Computed values

Crystal, Symmetry, System, Theory, Remark, Result
β-Si3N4, -, antisite Si on the N sublattice paired with Ge incorporated on the Si sublattice, HSE06, some electrons of Ge_Si–Si_N(-3) may be the host's own; Ge_Si–Si_N can rearrange into a lower defect, binding energy E_b (energy cost of separating the pair) for Ge_{Si}^2- + Si_{N}^1- ⇌ (Ge_{Si}-Si_{N})^3- 1.03 eV
CuMg2GaS4, #121, Li incorporated on the Mg sublattice, r2SCAN with HSE06 band edges, further charges may be stable, 300 K emission peak width (FWHM) for capture of a CBM electron by the 0 charge state 0.27 eV
beta-As2Te3, -, "Te monovacancy, site 6c at 0 0 0.22", r2SCAN+rVV10 with HSE06 band edges, further charges may be stable, transition level ε(0/2+) measured from the VBM 0.29 eV; transition level ε(0/2+) measured down from the CBM 0.23 eV
C12H12Br2CdN2O2, #2, "H monovacancy, site 2i at 0.39 0.61 0.15, in equilibrium with the phases into which the crystal would decompose", r2SCAN+rVV10 with HSE06 band edges, -, E_form (E_F at midgap) 0.99 eV
ErIrSn, #189, "(0001)-oriented surface, top layer Er3Ir, then Ir2Sn3 and, on the other side, top layer Ir2Sn3, then Er3Ir", r2SCAN, -, surface energy γ̄ (mean of top and bottom surfaces) 1.60 J/m²; azimuthally averaged mean surface stress (tensile > 0) 0.7 N/m
Ga7AlSb8, F-43m, self-trapped hole, r2SCAN+rVV10, no self-trapped carrier was found, trapping energy E_trap 0.00 eV
Ca2ZnO3, #36, "F incorporated on the O sublattice, site 4a at 0 0.37 0.05, in the growth that favours it most", r2SCAN with HSE06 band edges, -, E_form (E_F at midgap) -0.13 eV
ordered Cd0.5Zn0.5S, #33, Cd monovacancy, r2SCAN with HSE06 band edges, further charges may be stable, no. of unpaired electrons for defect charge +2 0.00; no. of unpaired electrons for defect charge -1 1; no. of unpaired electrons for defect charge -2 0.00
NbNiP, #62, isolated Bi solute atom, r2SCAN, it replaces P; with a chemical potential of -1.51 eV for the replaced atom, dissolution energy from the elemental solute 2.96 eV
LaSi3N5, #19, "(001)-oriented surface, top layer N, then LaSiN, from the bulk band edges", r2SCAN, -, CBM depth below vacuum 1.52 eV
SrNiGe, #62, "(101)-oriented surface, top layer Sr, then Ge", r2SCAN, -, electron work function 2.25 eV
Ga2GeTe, #122, "(101)-oriented surface, top layer half a layer of Ga, then Te", r2SCAN+rVV10, -, "surface relaxation Δz of the outer Ga atoms (relative to the slab center, outward positive) -0.77 angstrom"